Computed values

r2SCAN meta-GGA run on ThCo2GaGe (I4mm, no. 107) finished: energy change from FM to the most stable non-FM ordering = -32 meV per magnetic atom